DFT (LDA) run on In2Ga2S3Se in #8, under biaxial strain of +3% in the (100) plane, other dimensions fixed finished: calculated bandgap = 0.31 eV
HSE06+D3(BJ) run on AgHSe in #39, under biaxial strain of +3% in the (100) plane, other dimensions fixed (remark: doubtful: it relaxed to a cell whose proportions differ from the given one's by over 8%) finished: calculated minimum direct energy gap = 2.784 eV, energy relative to the unstrained structure = 3.510 meV/atom, average in-plane normal stress (+ tensile, − compressive) = 0.863 GPa
rSCAN run on TiW in #129 finished: volume = 16.2 Å3/atom
DFT-r2SCAN run on MgY2ZrN4 in #121, using the MgIn2ZrN4 cell parameters finished: mean distance to the closest neighbouring atom = 2.091 Å, average nearest-neighbor distance at the 4-coordinate Y site = 2.196 Å
DFT-r2SCAN run on TaNbAgNi in #99 finished: heat of formation = 0.10 eV atom⁻¹
DFT-r2SCAN run on In2Mg in I4/mcm finished: lowest zone-center optical phonon frequency (negative if imaginary) = 25.86 cm⁻¹
DFT-r2SCAN run on HfTi4Mn in #12, (001) biaxial strain, ε = -2.4% finished: unit cell dimension a = 9.363 Å, cell length b = 4.367 Å, cell parameter along the c axis = 5.544 Å, ρ = 7.300 g/cm3, mean distance to the closest neighbouring atom = 2.520 Å, d_min(Hf–first shell) = 2.772 Å
DFT-PBEsol run on K3NaH2O2Cl2 in Pm finished: heat of formation = -1.59 eV atom⁻¹